## trigonal Mo4CuAl3 [P3m1, no. 156]
PBEsol results
energy of formation: 0.1 eV/atom

## NaTlS2 [R-3m]
r²SCAN results
energy of formation: -0.7 eV/atom

## rhombohedral Ti2WAl3 [R-3m, no. 166]
SevenNet-l3i5 (machine-learned potential) results
energy of formation: -0.3 eV/atom

## rhombohedral Cu5Mg [R32, no. 155]
r²SCAN results
energy of formation: 0.0 eV/atom

## Y2PdRh [P4/mmm]
r²SCAN results
energy of formation: -0.9 eV/atom

## rhombohedral Mg2CdSnS4 [R3m, no. 160]
SG4 results
energy of formation: -0.9 eV/atom

## cubic MgHfPtPd [F-43m, no. 216]
HSE06 results
remark: doubtful: it includes the strain energy of another functional's geometry
energy of formation: -1.0 eV/atom

## cubic Ti3Rh [Fm-3m, no. 225]
MACE-MPA-0 (machine-learned potential) results
remark: not the ground state
energy of formation: -0.4 eV/atom

## TbY2AuZn2 [P-3m1]
r²SCAN results
energy of formation: -0.6 eV/atom

## Sr2PdCuN [P4/mmm]
r²SCAN results
energy of formation: -0.5 eV/atom

## HfZr5In3N3 [Cm]
PET-OMat-S (machine-learned potential) results
energy of formation: -1.1 eV/atom

## hexagonal MgRhZn [P-62m, no. 189]
r²SCAN results
energy of formation: -0.4 eV/atom

## trigonal CrHfAs2 [P-3m1, no. 164]
SCAN results
remark: doubtful: it includes the strain energy of another functional's geometry
energy of formation: -0.8 eV/atom

## cubic LiYCu4 [F-43m, no. 216]
rSCAN results
energy of formation: -0.2 eV/atom

## rhombohedral MgCd2Zn2O5 [R3m, no. 160]
PBEsol results
energy of formation: -1.5 eV/atom

## cubic LiRu2Si [Fm-3m, no. 225]
RPA@PBEsol results
remark: doubtful: it includes the strain energy of another functional's geometry
energy of formation: -0.3 eV/atom